With TM, we obtain for cubic YCa3 (Pm-3m, #221) a density of states within about 0.2 eV of the Fermi level of 1.647 states/eV per atom and a mean Fermi velocity of 2.434 10⁵ m/s.